{"formula": "tetragonal PdPtCu6", "sg": "P4/mmm, No. 123", "xc": "r²SCAN", "bulk modulus B0 [GPa]": 179}
{"formula": "tetragonal La5Ga2Bi", "sg": "I4/mcm, No. 140", "xc": "r²SCAN", "shortest La–Ga distance [angstrom]": 3.10, "shortest La–Bi distance [angstrom]": 3.41}
{"formula": "orthorhombic Sr3Zn3Ga2", "sg": "Cmcm, No. 63", "xc": "r²SCAN", "interband contribution to ε2 at 0.5 eV": 55, "interband contribution to ε2 at 0.75 eV": 35, "interband contribution to ε2 at 1 eV": 25, "interband contribution to ε2 at 1.25 eV": 26, "interband contribution to ε2 at 1.5 eV": 24, "interband contribution to ε2 at 2 eV": 18}
{"formula": "V4AuGaC2", "sg": "P-6m2", "xc": "r²SCAN", "unscreened intraband plasma energy [eV]": 3.29, "lowest bare plasma energy over all polarisations [eV]": 2.16, "lowest volume plasmon energy Ep [eV]": 13.06, "solar absorptance αs (opaque) [%]": 42, "visible light transmission (VLT) through a 10 nm film [%]": 20, "width of the photon-energy range with hyperbolic dispersion [eV]": 0.00}